First-principles data

## MnFe (space group P6mm)
r2SCAN results
cell volume per atom: 13.5 Å3/atom